Simulation summary

Within GGA-PBEsol, BaCaOS (P63mc, No. 186) is found to have an enthalpy of formation of -2.41 eV atom⁻¹. Within RPA@r²SCAN, LaHBr2 (R3m, No. 160) is found to have an enthalpy of formation of -1.84 eV atom⁻¹. Within r2SCAN meta-GGA, KLiPdF6 (P312) is found to have an enthalpy of formation of -2.30 eV atom⁻¹. Mn4PtNi (Cmmm, No. 65) was studied in GGA-PBEsol (remark: doubtful), where its enthalpy of formation equals -0.11 eV atom⁻¹. TaCoIr2 (I-4m2, No. 119) was studied in GGA-PBEsol, where its enthalpy of formation equals -0.41 eV atom⁻¹. K2PbSeSO8 (R3m, No. 160) was studied in r²SCAN+rVV10, where its enthalpy of formation equals -1.66 eV atom⁻¹. Ag4OSe (P4mm, No. 99) was studied in HSE06 hybrid DFT, where its enthalpy of formation equals -0.04 eV atom⁻¹. Within PET-OMat-S (machine-learned potential), Ca2InGaN2 (P4mm, No. 99) is found to have an enthalpy of formation of -0.66 eV atom⁻¹. Within DFT-LDA, Na2CdZnP2 (P-6m2) is found to have an enthalpy of formation of -0.31 eV atom⁻¹. Within GGA-PBEsol, YTaAs (I4/mmm, No. 139) is found to have an enthalpy of formation of -0.88 eV atom⁻¹. ZrNbMo2N4 (Pmm2, No. 25) was studied in GGA-PBEsol, where its enthalpy of formation equals -1.03 eV atom⁻¹. Within r2SCAN meta-GGA, Sc3S (Cmcm, No. 63) is found to have an enthalpy of formation of -1.01 eV atom⁻¹. LaBS3 (C2/m) was studied in r2SCAN meta-GGA, where its enthalpy of formation equals -1.48 eV atom⁻¹. Within r²SCAN+SOC, In2B4As3Sb3 (P3m1) is found to have an enthalpy of formation of 0.20 eV atom⁻¹. Ca2Rh3Mg (R-3m, No. 166) was studied in r²SCAN+D3(BJ), where its enthalpy of formation equals -0.43 eV atom⁻¹. Within MS-B86bl, Cs4SSe (P4/mmm) is found to have an enthalpy of formation of -1.05 eV atom⁻¹. Ca8N2Bi2TeSe (Amm2, No. 38) was studied in MACE-MPA-0 (machine-learned potential), where its enthalpy of formation equals -1.22 eV atom⁻¹. Ga3BNSb3 (Amm2) was studied in r2SCAN meta-GGA, where its enthalpy of formation equals 0.07 eV atom⁻¹. HfNb2C (Cmmm) was studied in GGA-PBEsol, where its enthalpy of formation equals -0.42 eV atom⁻¹. CdZnSSe (R3m) was studied in mBEEF (remark: doubtful: it includes the strain energy of another functional's geometry), where its enthalpy of formation equals -0.73 eV atom⁻¹. Within PET-MAD-S 1.6 (machine-learned potential), Cu2GaBTe2Se2 (C2) is found to have an enthalpy of formation of -0.23 eV atom⁻¹. Within r²SCAN+SOC, ordered In0.6Ga0.4Bi (R3m, No. 160) (remark: doubtful: it includes the strain energy of another functional's geometry) is found to have an enthalpy of formation of -0.03 eV atom⁻¹. La3LuS6 (P3m1, No. 156) was studied in GGA-PBEsol, where its enthalpy of formation equals -2.11 eV atom⁻¹. Within GGA-PBEsol, Cs2AgRhCl6 (Fm-3m, No. 225) is found to have an enthalpy of formation of -1.23 eV atom⁻¹.